{"formula": "the gas-phase protolysis HfF4 + (CH3)2NNH2 → Hf(CH3N(CH3)NH)F3 + HF", "xc": "ωB97X-D3(BJ)", "reaction entropy at 298 K and 1 bar [J/(mol K)]": -21.3, "zero-point contribution to the reaction enthalpy [kJ/mol]": -8.9}